Relaxed structures from a DFT study of interstitial Ni at the P core of the 30° Shockley partial in InP (F-43m)

They can include metastable forms and reference structures, such as a clean host or a free molecule. Learned potentials proposed many of the starting structures, and made any amorphous part.

The defect in the dipole's cell (In288NiP288, charge -1, net moment 1 μB), relaxed in r2SCAN:
577
Lattice="22.3452 -20.4671 0.9988 21.172 20.4671 -0.9253 0 0 16.707" pbc="T T T"
P 13.029 9.821 -0.392
In 29.925 10.668 -0.36
In 27.563 7.227 -0.261
P 27.531 9.784 -0.266
In 15.456 10.65 -0.268
P 17.911 6.39 -0.219
P 25.158 6.375 -0.197
In 20.328 7.229 -0.188
P 20.299 9.786 -0.205
In 22.712 10.634 -0.206
P 15.477 13.208 -0.245
P 22.714 13.191 -0.167
In 25.122 14.048 -0.212
In 17.902 14.051 -0.171
In 17.978 3.833 -0.146
In 25.229 3.819 -0.135
P 17.968 16.606 -0.076
P 25.149 16.603 -0.126
In 20.393 17.472 -0.058
P 13.345 -0.421 0.043
In 22.944 0.41 0.022
In 13.473 -2.971 0.22
In 27.999 -2.986 0.237
P 11.089 -3.838 0.333
P 30.535 -7.231 0.403
In 11.138 -6.386 0.408
P 32.977 -3.742 0.371
In 32.953 -6.321 0.49
P 8.746 -7.258 0.592
In 6.367 -2.968 0.724
In 35.417 -2.926 0.85
P 6.49 -0.428 0.99
In 4.152 0.48 0.967
P 42.953 -0.438 1.11
In 40.564 0.427 1.173
P 35.616 -0.394 1.28
P 4.456 3.018 1.291
In 6.916 3.852 1.459
In 35.933 3.888 1.517
P 6.944 6.409 1.501
P 35.979 6.439 1.547
P 33.528 3.127 1.686
In 9.383 7.223 1.656
In 31.157 7.291 1.69
P 31.141 9.836 1.707
In 11.807 10.684 1.679
P 11.922 2.975 1.782
P 14.268 6.404 1.784
P 28.774 6.386 1.82
P 16.669 9.797 1.83
In 26.321 10.628 1.829
In 14.329 3.846 1.874
In 28.834 3.825 1.885
P 21.537 6.373 1.906
In 16.69 7.239 1.861
In 23.947 7.221 1.891
P 23.914 9.777 1.879
In 19.088 10.64 1.882
P 19.102 13.197 1.92
P 26.31 13.182 1.865
In 21.518 14.051 1.93
P 9.81 -0.451 2.004
P 31.264 -0.457 1.976
P 19.194 2.975 1.96
P 26.436 2.965 1.956
In 21.606 3.817 1.971
P 21.574 16.609 2.026
In 23.986 17.485 1.984
P 24.18 -0.451 2.105
P 16.908 -0.421 2.123
In 12.148 0.443 2.134
In 19.317 0.421 2.105
In 26.579 0.41 2.07
P 19.537 -17.481 2.306
In 21.947 -16.622 2.272
P 19.589 -7.238 2.341
In 22.002 -6.398 2.34
P 14.669 -3.823 2.321
P 21.931 -3.843 2.252
In 17.07 -2.974 2.256
In 24.346 -3.003 2.27
In 33.506 0.661 2.33
P 22.018 -14.062 2.352
In 17.21 -13.19 2.395
In 24.436 -13.214 2.376
P 24.456 -10.655 2.392
P 17.21 -10.635 2.41
In 19.619 -9.794 2.375
In 26.879 -9.818 2.449
P 26.865 -7.258 2.399
In 14.741 -6.378 2.398
P 29.236 -3.843 2.36
In 9.889 -2.962 2.425
In 31.654 -2.953 2.396
In 12.369 -9.77 2.515
P 12.333 -7.211 2.507
In 29.284 -6.4 2.471
P 31.74 -10.67 2.587
P 34.169 -7.209 2.609
In 7.54 -6.434 2.696
In 36.604 -6.392 2.832
P 7.544 -3.894 2.763
P 36.659 -3.834 2.922
In 39.106 -3.006 3.018
P 3 -0.421 3.076
In 7.727 0.428 3.133
P 39.363 -0.457 3.239
In 0.605 0.433 3.156
In 36.975 0.375 3.35
P 8.109 2.951 3.559
P 37.105 2.959 3.569
In 34.778 7.284 3.642
In 10.58 3.728 3.803
In 32.387 3.988 3.801
P 10.592 6.317 3.767
P 32.354 6.516 3.783
P 13.014 9.792 3.786
In 29.936 10.644 3.811
In 13.009 7.217 3.852
In 27.565 7.231 3.91
P 27.532 9.785 3.907
In 15.439 10.64 3.908
P 15.459 13.203 3.933
P 15.549 2.974 3.988
P 30.044 2.965 3.96
In 17.969 3.82 4.036
In 25.225 3.816 4.037
P 17.903 6.377 3.96
P 25.16 6.372 3.976
In 20.32 7.221 3.99
P 20.294 9.778 3.971
In 22.707 10.628 3.971
P 22.711 13.185 4.01
In 17.884 14.044 4.01
In 25.12 14.04 3.968
In 30.125 0.385 4.104
P 22.824 2.963 4.065
P 17.942 16.601 4.113
P 25.159 16.599 4.056
In 20.363 17.466 4.121
P 27.737 -0.458 4.194
P 20.571 -0.44 4.18
In 15.679 0.423 4.208
In 22.969 0.409 4.178
P 18.306 -3.837 4.336
In 20.711 -2.992 4.327
P 13.259 -0.432 4.301
P 23.145 -17.475 4.359
In 18.325 -16.628 4.402
In 25.571 -16.618 4.377
In 20.809 -13.212 4.444
P 23.216 -7.251 4.439
In 18.374 -6.391 4.425
P 25.57 -3.86 4.38
In 13.467 -2.982 4.416
In 27.987 -3.001 4.423
P 18.399 -14.064 4.472
P 25.644 -14.058 4.473
P 20.823 -10.652 4.464
In 16.003 -9.79 4.501
In 23.24 -9.809 4.477
P 15.97 -7.238 4.469
In 25.638 -6.418 4.479
P 32.99 -3.728 4.546
In 28.067 -13.207 4.574
P 13.599 -10.637 4.57
P 28.101 -10.646 4.559
P 30.537 -7.221 4.583
In 11.122 -6.361 4.605
P 11.054 -3.784 4.572
In 30.528 -9.793 4.656
In 32.956 -6.311 4.668
P 8.746 -7.277 4.762
In 6.405 -3.046 4.894
In 35.456 -2.968 5.022
In 33.591 0.654 5.128
P 6.577 -0.491 5.152
In 4.194 0.434 5.194
P 42.877 -0.44 5.282
In 40.49 0.43 5.369
P 35.835 -0.469 5.483
P 4.436 2.984 5.473
In 6.871 3.838 5.613
In 35.957 3.898 5.67
P 6.936 6.392 5.674
P 35.983 6.447 5.719
In 9.375 7.206 5.826
P 33.57 3.105 5.859
In 31.149 7.289 5.892
P 31.138 9.829 5.894
In 11.8 10.674 5.854
P 11.852 2.887 5.955
In 14.283 3.793 6.046
In 28.822 3.825 6.027
P 14.239 6.36 5.96
P 28.766 6.384 5.993
In 16.665 7.214 6.034
P 16.653 9.776 6.003
In 26.316 10.608 6.006
P 26.299 13.159 6.044
P 19.205 2.973 6.134
P 26.427 2.963 6.129
In 21.615 3.816 6.147
P 21.537 6.37 6.081
In 23.948 7.213 6.065
P 23.907 9.767 6.055
In 19.075 10.622 6.057
P 19.09 13.18 6.092
In 21.504 14.036 6.104
P 31.469 -0.385 6.181
P 21.552 16.593 6.193
In 23.961 17.464 6.157
P 24.153 -0.456 6.289
P 16.986 -0.438 6.253
In 19.376 0.421 6.256
In 26.541 0.408 6.266
P 21.926 -3.845 6.431
In 17.104 -2.991 6.42
In 24.34 -3.007 6.45
P 19.52 -17.479 6.484
In 21.935 -16.619 6.452
P 22.012 -14.06 6.532
P 19.584 -7.239 6.519
In 21.997 -6.4 6.518
P 14.715 -3.861 6.471
P 29.26 -3.822 6.536
In 12.125 0.379 6.475
In 17.214 -13.187 6.569
In 24.433 -13.214 6.561
P 24.457 -10.654 6.574
P 17.208 -10.634 6.588
In 19.617 -9.794 6.552
In 26.884 -9.821 6.649
P 12.369 -7.293 6.631
P 26.873 -7.256 6.585
In 14.761 -6.414 6.564
In 31.681 -2.909 6.573
In 12.385 -9.836 6.666
In 29.293 -6.385 6.652
P 31.735 -10.685 6.762
P 34.163 -7.218 6.785
In 9.941 -3.154 6.797
In 7.538 -6.496 6.873
In 36.596 -6.402 7.021
P 7.543 -3.96 6.951
P 36.642 -3.844 7.128
In 39.08 -2.991 7.206
P 2.924 -0.44 7.227
In 7.719 0.441 7.221
In 0.551 0.435 7.299
P 39.301 -0.439 7.457
P 9.962 -0.69 7.605
In 36.912 0.458 7.603
P 8.106 2.935 7.706
P 37.101 3.014 7.76
In 34.771 7.268 7.825
P 10.585 6.312 7.939
In 10.582 3.729 7.988
In 32.37 3.897 7.951
P 32.36 6.449 7.953
In 13.003 7.211 8.028
P 13.009 9.785 7.961
In 29.92 10.625 7.997
P 30.003 2.994 8.127
P 17.903 6.384 8.133
In 27.56 7.211 8.092
P 20.287 9.775 8.148
P 27.522 9.765 8.087
In 15.436 10.627 8.085
In 22.701 10.617 8.148
P 15.463 13.189 8.109
In 25.1 14.009 8.145
In 30.176 0.447 8.21
P 15.564 2.975 8.153
P 22.828 2.961 8.244
In 17.977 3.831 8.204
In 25.231 3.813 8.217
P 25.154 6.367 8.155
In 20.321 7.22 8.164
P 22.692 13.17 8.187
In 17.886 14.038 8.183
P 25.107 16.559 8.229
P 27.782 -0.442 8.343
P 17.949 16.595 8.277
In 20.369 17.463 8.299
P 13.527 -0.487 8.421
P 20.563 -0.439 8.371
In 15.863 0.437 8.354
In 22.961 0.407 8.368
P 23.135 -17.48 8.536
P 18.307 -3.84 8.522
In 20.711 -2.991 8.508
In 18.334 -16.615 8.588
In 25.567 -16.631 8.563
In 20.808 -13.207 8.625
P 20.822 -10.647 8.642
P 23.217 -7.247 8.616
In 18.371 -6.395 8.606
P 25.577 -3.851 8.556
In 13.555 -3.043 8.584
In 27.995 -2.987 8.592
P 18.397 -14.054 8.653
P 25.643 -14.073 8.653
P 28.105 -10.697 8.749
In 15.994 -9.801 8.683
In 23.239 -9.806 8.656
P 15.966 -7.247 8.657
In 25.639 -6.411 8.657
P 11.245 -4.091 8.731
P 32.974 -3.745 8.726
In 28.085 -13.274 8.785
P 13.587 -10.648 8.762
In 30.522 -9.815 8.835
P 30.531 -7.239 8.76
In 11.19 -6.6 8.775
In 32.949 -6.326 8.846
P 8.749 -7.306 8.948
In 6.337 -3.097 9.035
P 6.298 -0.536 9.053
In 35.414 -2.927 9.205
In 4.005 0.442 9.379
P 42.915 -0.446 9.468
In 40.535 0.428 9.529
P 35.618 -0.395 9.634
P 4.421 2.961 9.666
P 10.013 -0.696 9.836
In 6.91 3.669 9.866
In 35.93 3.889 9.874
P 6.957 6.266 9.882
P 35.973 6.44 9.908
P 33.526 3.124 10.042
In 9.37 7.176 10.014
In 31.154 7.278 10.049
In 11.794 10.663 10.031
P 11.896 2.926 10.117
P 14.254 6.38 10.132
P 31.14 9.821 10.072
In 14.312 3.82 10.215
In 28.833 3.82 10.241
P 28.77 6.378 10.176
In 16.677 7.226 10.212
In 23.951 7.221 10.244
P 16.658 9.784 10.183
P 23.915 9.776 10.232
In 19.079 10.628 10.236
In 26.324 10.623 10.183
P 26.317 13.176 10.216
P 31.262 -0.459 10.331
P 19.205 2.977 10.306
P 26.435 2.963 10.312
In 21.614 3.821 10.321
P 21.54 6.376 10.257
P 19.089 13.186 10.273
In 21.504 14.037 10.286
In 23.961 17.455 10.348
In 12.248 0.403 10.423
In 26.578 0.409 10.426
P 21.549 16.593 10.378
P 16.999 -0.433 10.477
P 24.178 -0.449 10.465
In 19.384 0.427 10.461
In 21.939 -16.62 10.635
P 21.929 -3.841 10.61
In 17.116 -2.986 10.614
In 24.344 -3 10.626
P 19.528 -17.481 10.663
P 22.011 -14.062 10.71
In 24.432 -13.221 10.741
P 24.452 -10.661 10.75
In 19.613 -9.793 10.731
P 19.584 -7.237 10.7
In 21.997 -6.396 10.695
P 14.73 -3.862 10.691
P 29.231 -3.848 10.714
In 9.999 -3.154 10.72
In 33.506 0.658 10.686
In 17.205 -13.191 10.752
P 17.203 -10.636 10.77
In 26.881 -9.838 10.822
P 26.863 -7.273 10.76
In 14.766 -6.415 10.756
In 29.279 -6.406 10.827
In 31.65 -2.956 10.75
P 31.73 -10.709 10.94
In 12.391 -9.851 10.884
P 12.383 -7.313 10.888
P 34.161 -7.227 10.961
In 7.55 -6.439 11.042
In 7.748 0.017 10.976
P 7.576 -3.892 11.092
In 36.595 -6.402 11.186
P 36.652 -3.843 11.276
In 39.099 -3.01 11.376
P 2.921 -0.458 11.474
In 0.553 0.431 11.518
P 39.358 -0.461 11.604
In 36.972 0.374 11.71
P 37.1 2.959 11.927
P 8.218 2.729 11.993
In 34.78 7.278 12.016
P 10.602 6.304 12.118
P 32.353 6.514 12.143
P 13.014 9.79 12.138
In 10.629 3.714 12.189
In 32.386 3.986 12.158
In 13.014 7.216 12.205
In 29.93 10.66 12.168
P 15.563 2.984 12.329
P 30.042 2.964 12.317
P 17.91 6.384 12.309
P 25.162 6.375 12.331
In 20.327 7.225 12.341
In 27.566 7.233 12.266
P 20.298 9.782 12.323
P 27.532 9.787 12.264
In 15.439 10.64 12.262
In 22.712 10.63 12.324
P 15.458 13.203 12.286
In 25.128 14.043 12.318
P 22.825 2.967 12.42
In 17.98 3.828 12.38
In 25.226 3.819 12.392
P 22.717 13.187 12.36
In 17.884 14.043 12.366
P 25.174 16.596 12.397
In 15.745 0.435 12.521
In 22.975 0.414 12.544
In 30.123 0.384 12.459
P 17.943 16.6 12.468
In 20.365 17.465 12.482
P 27.734 -0.458 12.552
P 13.355 -0.44 12.567
P 20.578 -0.435 12.561
P 23.141 -17.48 12.718
P 25.567 -3.857 12.735
P 18.315 -3.835 12.713
In 20.718 -2.988 12.692
In 18.319 -16.627 12.76
In 25.574 -16.63 12.758
P 18.393 -14.063 12.829
P 25.648 -14.072 12.83
In 20.802 -13.21 12.801
P 20.817 -10.65 12.82
In 23.233 -9.807 12.829
P 15.974 -7.239 12.848
P 23.212 -7.249 12.793
In 18.377 -6.389 12.79
In 25.633 -6.414 12.83
In 13.496 -2.993 12.75
In 27.984 -3.001 12.777
P 28.111 -10.71 12.916
In 16.002 -9.791 12.868
P 30.534 -7.237 12.933
In 11.147 -6.421 12.945
P 11.114 -3.868 12.885
P 32.987 -3.735 12.899
In 28.098 -13.292 12.954
P 13.602 -10.645 12.967
In 30.524 -9.814 13.007
In 32.952 -6.32 13.02
P 8.743 -7.26 13.125
In 6.406 -2.986 13.219
Ni 8.442 0.803 13.221
P 6.615 -0.47 13.285
In 35.453 -2.972 13.376
In 4.268 0.433 13.496
In 33.591 0.652 13.485
P 42.877 -0.443 13.664
In 40.491 0.428 13.735
P 35.834 -0.473 13.841
P 4.471 2.975 13.834
In 6.959 3.673 14.034
In 35.956 3.897 14.031
P 6.973 6.281 14.051
P 35.985 6.446 14.089
P 33.57 3.103 14.215
In 9.38 7.195 14.178
In 31.149 7.305 14.247
In 11.801 10.674 14.205
P 11.925 2.965 14.323
P 14.27 6.398 14.311
P 28.768 6.391 14.349
P 31.136 9.847 14.25
P 9.766 -0.469 14.444
In 14.332 3.838 14.4
In 28.822 3.832 14.382
P 21.541 6.376 14.435
In 16.69 7.238 14.386
In 23.951 7.222 14.42
P 16.669 9.796 14.356
P 23.915 9.777 14.41
In 19.09 10.637 14.41
In 26.323 10.627 14.361
P 19.106 13.194 14.445
P 26.312 13.179 14.397
P 31.469 -0.386 14.534
P 19.202 2.979 14.486
P 26.427 2.967 14.484
In 21.613 3.82 14.501
In 21.522 14.05 14.456
P 21.581 16.606 14.545
In 23.994 17.483 14.503
P 16.949 -0.422 14.63
In 12.121 0.424 14.635
In 19.349 0.426 14.626
In 26.541 0.412 14.625
P 24.153 -0.452 14.654
P 19.519 -17.48 14.838
In 21.933 -16.621 14.808
P 21.926 -3.842 14.795
In 17.088 -2.975 14.784
In 24.34 -3.002 14.807
P 22.01 -14.061 14.883
In 17.214 -13.185 14.929
In 24.429 -13.21 14.908
P 24.456 -10.651 14.919
In 19.617 -9.791 14.911
P 26.874 -7.256 14.927
P 19.585 -7.236 14.883
In 14.751 -6.385 14.928
In 21.997 -6.397 14.875
P 14.693 -3.83 14.85
P 29.261 -3.824 14.887
In 31.681 -2.911 14.926
P 17.209 -10.631 14.953
In 12.377 -9.794 15.049
In 26.885 -9.821 14.978
P 12.353 -7.244 15.032
In 29.294 -6.387 15
In 9.87 -2.973 14.952
P 31.737 -10.693 15.112
P 34.163 -7.218 15.137
In 7.537 -6.42 15.234
P 7.52 -3.882 15.308
In 36.598 -6.4 15.374
P 36.646 -3.843 15.482
In 39.085 -2.992 15.562
P 3.005 -0.424 15.562
In 0.618 0.435 15.652
P 39.305 -0.44 15.822
In 36.916 0.455 15.96
P 37.105 3.009 16.114
P 8.245 2.938 16.195
In 34.768 7.288 16.186
In 32.371 3.904 16.304
P 10.627 6.385 16.298
P 32.362 6.457 16.305
In 10.655 3.822 16.362
In 13.042 7.254 16.381
In 8.578 0.376 16.482
P 15.566 2.99 16.515
P 30.006 2.999 16.48
In 30.178 0.451 16.563
P 22.824 2.965 16.6
P 20.54 -0.435 16.738
P 27.787 -0.441 16.696
In 15.732 0.437 16.702
P 23.153 -17.475 16.882
In 18.337 -16.618 16.942
In 25.581 -16.616 16.905
P 18.291 -3.828 16.885
P 25.582 -3.849 16.907
In 20.699 -2.987 16.868
P 18.402 -14.057 17.007
P 25.648 -14.057 16.993
In 20.811 -13.207 16.978
P 20.828 -10.648 16.995
In 15.992 -9.784 17.042
In 23.243 -9.804 17.005
P 15.957 -7.228 17.018
P 23.222 -7.246 16.967
In 18.365 -6.384 16.965
In 25.642 -6.408 17.001
In 28.086 -13.24 17.085
P 28.106 -10.671 17.079
P 13.584 -10.623 17.131
In 30.528 -9.805 17.18
